{"compound": "Pb3CdSn2Se6", "space_group": "#1", "system": "substitutional Ga on the Pb site (GaPb) (site 1 of 3), site fraction 1/6", "method": "MACE-MPA-0 (machine-learned potential)", "substitutional energy [eV]": 0.53}
{"compound": "MgTiZn2", "space_group": "#123", "system": "substitutional Li on the Zn site (LiZn), site fraction 1/16", "method": "r2SCAN meta-GGA", "substitutional energy [eV]": 0.74}
{"compound": "Sn5Ge8Si", "space_group": "#8", "system": "substitutional Bi on the Sn site (BiSn) (site 2 of 5), site fraction 1/15", "method": "r2SCAN meta-GGA", "remark": "doubtful", "substitutional energy [eV]": 0.99}
{"compound": "tetragonal trizinc diphosphide", "system": "substitutional Mo on the Zn site (MoZn) (site 3 of 3), site fraction 1/24", "method": "DFT (PBEsol)", "substitutional energy [eV]": 1.76}
{"compound": "Ba8Sr6Ir", "space_group": "R-3", "system": "La substituting for Ba (12-fold site), 1 in 16", "method": "r²SCAN+rVV10", "substitutional energy [eV]": 0.88}
{"compound": "zeta′-Au5Sn", "system": "substitutional Ca on the Sn site (CaSn), site fraction 1/4", "method": "HSE06 hybrid DFT", "remark": "doubtful", "substitutional energy [eV]": -1.64}
{"compound": "MgTi4S8", "space_group": "#166", "system": "substitutional N on the S site (NS) (3-fold site), site fraction 1/32", "method": "HSE06 hybrid DFT", "substitutional energy [eV]": 0.59}
{"compound": "V2Ir3Zn", "space_group": "#123", "system": "substitutional Au on the Zn site (Au(Zn)), site fraction 1/4", "method": "DFT (PBEsol)", "substitutional energy [eV]": 1.19}
{"compound": "Zr2AuAg", "space_group": "#139", "system": "substitutional Cd on the Ag site (CdAg), site fraction 1/8", "method": "MACE-MPA-0 (machine-learned potential)", "substitutional energy [eV]": -0.07}
{"compound": "fluorite-type PtSn2", "space_group": "#225", "system": "substitutional W on the Pt site (WPt), site fraction 1/8", "method": "r2SCAN meta-GGA", "remark": "doubtful", "substitutional energy [eV]": 3.25}
{"compound": "pentaniobium trisilicide", "space_group": "#69", "system": "substitutional Ir on the Si site (IrSi) (10-fold site), site fraction 1/12", "method": "MACE-MPA-0 (machine-learned potential)", "substitutional energy [eV]": 1.10}
{"compound": "CsAgCl3", "space_group": "#139", "system": "substitutional Ba on the Cs site (BaCs), site fraction 1/6", "method": "rev-vdW-DF2", "substitutional energy [eV]": -3.15}